r2SCAN run on Ca2MnN4W (space group Pmn21, No. 31), neutral N vacancy (V_N) (site 2 of 3), cell size N_atoms = 32 finished: net spin magnetisation per cell = 1 μ_B, largest single-site spin moment (m_max) = 4.000 μ_B
r2SCAN run on B20 RuGe (space group P213), Sn substituting for Ru, 1 in 16 (remark: doubtful) finished: net spin magnetisation per cell = 2 μ_B, largest single-site spin moment (m_max) = 0.343 μ_B
PBEsol+U run on Ba3O9ScTi2 (space group P-3m1, No. 164), neutral O vacancy (V_O) (next to 1 Sc and 1 Ti), cell size N_atoms = 30 (remark: doubtful) finished: net spin magnetisation per cell = 0.000 μ_B
vdW-DF-C09 run on 3R-CuO2Sc, substitutional Ta on the Sc site (Ta_Sc), 1/7 substitution (remark: doubtful) finished: net spin magnetisation per cell = 0.446 μ_B, largest single-site spin moment (m_max) = 0.344 μ_B
r2SCAN run on orthorhombic CdP2, substitutional Fe on the Cd site (Fe_Cd), 12.5% Fe-doped finished: net spin magnetisation per cell = 4 μ_B, largest single-site spin moment (m_max) = 3.293 μ_B
r2SCAN+D3(BJ) run on AsITe (space group P21/m, No. 11), neutral As vacancy (V_As), cell size N_atoms = 24 (remark: doubtful: the moment doesn't fit the electron count, so bands are partly filled on this k-mesh) finished: net spin magnetisation per cell = 0.793 μ_B, largest single-site spin moment (m_max) = 0.117 μ_B
LDA run on Ga3AlP2Sb2 (space group C2), neutral Ga-on-Sb antisite, 32-atom cell (remark: doubtful) finished: net spin magnetisation per cell = 0.005 μ_B
vdW-DF run on β-GaSe (space group P63/mmc), Nb substituting for Se, 1 in 16 finished: net spin magnetisation per cell = 1 μ_B, largest single-site spin moment (m_max) = 0.904 μ_B